Calculated properties

1. a-In-Zn-O (cation ratio In:Zn = 1:3), Zn atom (neighbours O at 1.90, 1.99 and 2.05 Å; nearest metal Zn at 2.66 Å; 2.17 Å from the defect) with the most spin in its sphere at an O vacancy (charge +1; the missing O was bonded to 1 In and 3 Zn; nearest metals Zn at 2.0 Å, Zn at 2.2 Å, In at 2.4 Å, Zn at 2.8 Å and Zn at 3.4 Å): HSE06 on r2SCAN geometries (remark: a learned potential made the glass; it may ionize in a larger cell; this form is never the stable one in HSE06) s-projected atomic spin population (PAW sphere) 0.072 electrons, n_p↑ − n_p↓ within the atomic PAW sphere 0.055 electrons, d-orbital spin population in the atom's PAW sphere -0.003 electrons
2. amorphous In-Ga-Zn oxide (In:Ga:Zn = 3:1:2), O atom (neighbours In at 2.05 Å (which has 5 O), In at 2.08 Å (5 O), In at 2.20 Å (6 O); 2.98 Å from the defect) at an O vacancy (charge +2; the missing O was bonded to 1 In, 1 Ga and 2 Zn; nearest metals Zn at 2.0 Å, Zn at 2.3 Å, In at 2.6 Å, Ga at 2.6 Å and In at 3.3 Å): r2SCAN with half a core hole (remark: such values missed their lab check; a learned potential made the glass) O K-edge XAS onset shift vs. the same atom in the defect-free structure -0.49 eV, centre-of-gravity shift of the O K-edge absorption spectrum with respect to the same atom in the defect-free cell -0.02 eV
3. BaZn5 (Cmcm), crystal structure from r²SCAN, lattice constants ordered c < b < a: PBEsol product of bulk resistivity and electron mean free path for current along a, with constant mean free path 24.3 ×10⁻¹⁶ Ω m², resistivity–mean free path product for transport along b, constant-λ approximation 20.2 ×10⁻¹⁶ Ω m², ρλ along the c axis at constant λ 15.2 ×10⁻¹⁶ Ω m², resistivity-mean free path product ρλ in the constant-λ approximation (from the orientationally averaged conductivity) 19.2 ×10⁻¹⁶ Ω m²
4. Ni(iPr-amd)2 adsorbed on Al/Ni-terminated NiAl(110) precovered with 0.6 iPr-amd per nm², 1.64 nm² cell, iPr-amd: N,N'-diisopropylacetamidinate: r2SCAN+rVV10//rev-vdW-DF2 (remark: the same calculation in rev-vdW-DF2 missed its lab check on clean surfaces; it binds differently on the clean surface) ΔE_ads relative to the clean surface (positive = weaker adsorption) 1.08 eV
5. bare Ir(111), C atom (in C14H17Ru; bonded to 3 H and C; 3.3 Å above the adsorbate-free surface's top heavy atom) of reacted Ru(EtCp)2 (split into C14H17Ru (on Ir) and H (on Ir)), coverage 0.98 per nm²: r2SCAN ΔSCF on r2SCAN+rVV10 geometries (remark: its lab check passed, but had no case like this; other products may be lower) C 1s XPS peak position on a Fermi-referenced binding-energy scale calibrated with one measured line 284.30 eV
6. the gas-phase reaction Si(CH2SiMe3)F3 → SiF3 + CH2SiMe3: ωB97M-V//PBE0-D3(BJ) BDE at 298 K 438.8 kJ/mol, Δ_rG (298 K, 1 bar) 381 kJ/mol, Δ_rG (500 K, 1 bar) 341 kJ/mol, Δ_rG (700 K, 1 bar) 300 kJ/mol
7. CFC(O)O adsorbed on the Ru (0001) facet: r2SCAN+rVV10//rev-vdW-DF2 (remark: the same calculation in rev-vdW-DF2 missed its lab check) E_form using H2O, CH4, HF and H2 gases as references 3.80 eV
8. Ti on Ga's site with added H near the interface of amorphous Al2O3 on amorphous InGa3Zn2O8, 2.2 Å into the amorphous InGa3Zn2O8 from interface 1: r2SCAN (remark: one site in one model; shallow levels aren't counted) thermodynamically stable charge state for all Fermi levels in the gap of amorphous InGa3Zn2O8 2 e
9. surface reaction CHCHCH2O(ads) + O(ads) → CCHCH2O(ads) + OH(ads) on Co(0001): RPBE//rev-vdW-DF2 activation energy relative to the separately adsorbed reactants 0.99 eV
10. CuAl2 (I4/mcm), (110) surface, outer planes as cut: Al2/Al/Cu2/Al at depths of 0.0/1.4/2.1/2.9 Å, axes: 6.0 × 6.0 × 4.9 Å: rev-vdW-DF2 (remark: not checked against measurements) work function φ 4.47 eV
11. previously adsorbate-free (100) face of MgO loaded with 11.4 HF per square nanometer, periodic surface cell, 1.41 nm² in area: r2SCAN+rVV10 (remark: a rebuilt layer, which a real surface needn't reach; from a provisional projection) average O-Mg back-bond ICOHP before surface modification (bonds that stay intact, surface O that receives 1 added H) -1.45 eV, mean ICOHP of remaining oxygen–magnesium back bonds after the modification at surface O attached to 1 added H -1.13 eV
12. dissociation of an isolated SbOF3 molecule into SbF3 and O⁻ upon capture of a free electron: PBE0-D3(BJ)//ωB97X-D3(BJ) (remark: not checked against measurements) reaction threshold energy from thermochemistry at 0 K 0.42 eV
13. m-ZrO2 (010) slab in vacuum (P21/c, 12 cation layers), without adsorbed species: r2SCAN+rVV10 (remark: this method missed its lab check) percentage change from bulk in the separation of cation layers 1 and 2 (labelled from the surface inwards, mean of upper and lower faces) -7.9 %, percentage change from bulk in the separation of cation layers 2 and 3 (labelled from the surface inwards, mean of upper and lower faces) 1.6 %, percentage change from bulk in the separation of cation layers 3 and 4 (labelled from the surface inwards, mean of upper and lower faces) -0.4 %, percentage change from bulk in the separation of cation layers 4 and 5 (labelled from the surface inwards, mean of upper and lower faces) 0.2 %, percentage change from bulk in the separation of cation layers 5 and 6 (labelled from the surface inwards, mean of upper and lower faces) 0.0 %, percentage change from bulk in the separation of cation layers 6 and 7 (labelled from the surface inwards, mean of upper and lower faces) 0.0 %
14. free-standing (101) slab of tetragonal (P42/nmc) HfO2 with 6 cation layers, indexed on a 3.6 × 3.6 × 5.2 Å cell, bare, doped with 1 Ta for Hf and 1 N for O per 45 Å² cell, dopants in the second cation layer: r2SCAN+rVV10 (remark: not checked against measurements; includes the doped film's leaving its phase) smallest Ta-to-N distance r_min 2.01 angstrom, average change in bond vectors far from the dopants 0.49 angstrom
15. an O vacancy in amorphous Ga-Zn oxide (Ga:Zn = 1:5), mean over sites: r2SCAN (remark: a learned potential made the glass; not checked against measurements) lowest one-hop vacancy diffusion barrier, q = +2 0.74 eV
16. amorphous In-Zn oxide (In:Zn = 1:2), In atom (bonded to 5 O; to 6 O without the defect; 2.52 Å from the defect) at interstitial H (charge +1; as a hydroxyl; nearest metals Zn at 2.5 Å, In at 2.5 Å, In at 2.7 Å, In at 2.7 Å and In at 2.8 Å): HSE06 on r2SCAN geometries (remark: such values missed their lab check, which had only other elements; a learned potential made the glass) ¹¹⁵In NQCC (C_Q) 155 MHz
17. aqueous conversion of [Ta(O2)2(OH)3]²⁻ (distorted pentagonal bipyramidal, singlet, ligand bound by 4 O) to [Ta(HO2)(O2)(OH)4]²⁻ (pentagonal bipyramidal, singlet, ligand bound by 3 O, protonated at O), balanced by liquid water; ligand, in any protonation state: peroxide: LC-ωPBE-D3(BJ)/SMD//B3LYP-D4 with no outer waters (remark: not checked against measurements) standard Gibbs energy change (ΔG°, 25 °C) 21.9 kJ/mol
18. reaction Ru(acac)2(CO)2* → Ru(acac)2(CO)* + CO* on Al-terminated RuAl(100), acac: acetylacetonate: r2SCAN+rVV10//rev-vdW-DF2 (remark: this method puts whole depositions too far uphill) reaction energy for separately adsorbed reactants and products -1.10 eV
19. the gas-phase dissociative ionization e⁻ + SiH2(OMe2) → SiH2 + Me2O⁺ + 2 e⁻: PBE0-D3(BJ)//ωB97X-D3(BJ) (remark: not checked against measurements) reaction threshold energy from thermochemistry at 0 K 10.46 eV
20. gas-phase dissociative ionization e⁻ + InH2(SMe) → InH2⁺ + SMe + 2 e⁻: B2GP-PLYP-D3(BJ)//ωB97X-D3(BJ) (remark: not checked against measurements) reaction threshold energy from thermochemistry at 0 K 9.77 eV
21. amorphous mixed oxide of indium, gallium and zinc in the atomic proportions 10:1:1, O atom (bonded to 3 In at 2.19 to 2.25 Å), defect-free, melt-quenched sample 4: r2SCAN (remark: such values missed their lab check; a learned potential made the glass) ¹⁷O quadrupole coupling C_Q (eQV_zz/h) 4.57 MHz, asymmetry η_Q of the quadrupole coupling tensor 0.11
22. hydrogen-terminated Si(001)-2×1 surface, neutral Pb atom on Si's site, simulation box cross-sectional area: 2.36 nm2: HSE06-D3(BJ)//r2SCAN+rVV10 (remark: its k-points omit Γ, so the gap may be too wide) calculated gap of the thin slab with its surface states (with Pb in the top atomic layer) 1.77 eV, highest occupied level of the slab (with Pb in the top atomic layer, relative to vacuum) -5.25 eV, lowest unoccupied level of the slab (with Pb in the top atomic layer, relative to vacuum) -3.48 eV, calculated gap of the thin slab with its surface states (with Pb in the second atomic layer) 1.77 eV, highest occupied level of the slab (with Pb in the second atomic layer, relative to vacuum) -5.22 eV, lowest unoccupied level of the slab (with Pb in the second atomic layer, relative to vacuum) -3.45 eV
23. H_i defect in amorphous In-Ga-Zn oxide, cation ratio In:Ga:Zn = 2:3:1, E_F at CBM, ½H2 as reference state, 174-atom structure no. 5: HISS (remark: a learned potential made the glass; not checked against measurements) defect formation energy at the lowest-energy site, q = +1 -0.67 eV, most-stable-site formation energy (charge -1, only hydridic H counted at -1) 0.21 eV
24. splitting of chemisorbed CH3NH2 into adsorbed CH3NH and a hydrogen adatom on Al-terminated Al3Ta(110): optB88-vdW//rev-vdW-DF2 (remark: the same calculation in rev-vdW-DF2 missed its lab check) barrier height from the adsorbed reactant to the transition state 1.20 eV, E_a,app (from the gas-phase reactant) 0.10 eV
25. 3R-ZrCl2 (R3m): RPBE//rev-vdW-DF2 (remark: not checked against measurements) formation energy -1.55 eV atom⁻¹; vs measured: ZrCl2 (phase not stated): formation enthalpy = -502 kJ/mol (298.15 K)
26. interstitial N2 molecule in a-InGaO with In:Ga = 2:1, void-adjacent site where it sits as molecular N2 in charge state 0, neither N bonded to a metal, E_F at the CBM, relative to N2 gas: r2SCAN (remark: a learned potential made the glass; not checked against measurements; without dispersion; one site in one model) defect formation energy E^f[X^q] for q = 0 1.51 eV
27. monoclinic HfO2(010) slab contacted on both sides by TiN(001), with a surplus of 7.5 O atoms nm⁻², O atom (bonded to 1 Si at 1.73 Å and 3 Hf at 2.26 to 2.27 Å; bonded to the added Si; 4.4 Å into the monoclinic HfO2(010) from the electrode's outer plane) at Si on Hf's site (3.4 Å into the monoclinic HfO2(010) from the electrode's outer plane) in a stack: PBEsol ΔSCF on r2SCAN geometries (remark: atoms' shifts narrowly missed their lab check; one small model of the interface) E_B(O 1s, with defect) − E_B(O 1s, same atom without defect) 1.15 eV, initial-state component of the O 1s CLS vs. the same atom in the defect-free cell 0.86 eV, final-state relaxation contribution to the O 1s BE shift vs. the same atom with no defect 0.29 eV
28. an isolated pair of neutral O and Rh atoms, lowest electronic state found, spin-unrestricted: scalar-relativistic r2SCAN net number of unpaired electrons at 0.15 Å 3, net number of unpaired electrons at 0.2 Å 3, net number of unpaired electrons at 0.25 Å 3, net number of unpaired electrons at 0.3 Å 3, net number of unpaired electrons at 0.35 Å 3, net number of unpaired electrons at 0.4 Å 3
29. amorphous phase of HfO2, reaction Hf-O + H2O → Hf-OH + H-O of one molecule with one Hf-O bond, at one 2.21 Å bond picked as typical, with the attacked Hf bonded to 6 O, and the leaving O to 4 Hf at angles of 92°, 97° and 121° to the bond, before the molecule comes: r2SCAN+rVV10 (remark: a learned potential made the glass) net Bader charge of the hafnium atom under attack 2.61 e, Bader charge of the leaving oxygen -1.35 e
30. In at the Cu(111)/B1-TaN(111) CSL interface (Ta termination), one solute atom per 0.72 nm², with TaN strained -2.3% and -2.3% to fit a 13:9 surface-cell match at 13.9° rotation: r2SCAN (remark: not checked against measurements; an idealized interface, with no sites tried inside the TaN; the partner has distorted; the conductor would break within itself first) fracture-surface segregation energy of a solute from a substitutional site in bulk Cu to the TaN fracture surface, negative if bound -1.14 eV
31. α-cristobalite SiO2(101) terminated by 4.9 non-geminal single silanol groups per nm², reaction O-Zr(C5H5)(NMe2)2* + H → O-Zr(C5H5)(NMe2)* + HNMe2 (ligand's removal by a hydrogen atom; following O-H* + ZrCp(NMe2)3 → O-Zr(C5H5)(NMe2)2* + HNMe2; the grafted Zr is bonded to one O of the surface), slab model with a 1.63 nm² lateral cell: rev-vdW-DF2//r2SCAN+rVV10 (remark: not checked against measurements; the surface has already gained unpaired spins) E_a (relative to the adsorbed state) 0.12 eV
32. a-InGaZnO4 (cooling rate 3 K/ps), O atom (bonded to 3 Ga; 3.55 Å from the defect) at an O vacancy holding one H (charge -1; as H on metal; the missing O was bonded to 1 Ga and 3 Zn; nearest metals Zn at 2.0 Å, Ga at 2.0 Å, In at 2.1 Å, Zn at 2.8 Å and Ga at 2.9 Å): HSE06 on r2SCAN geometries (remark: such values missed their lab check; a learned potential made the glass; metals trap two of the electrons, and in HSE06 such forms are almost never as stable as charge +1) ¹⁷O quadrupole coupling C_Q (eQV_zz/h) 5.62 MHz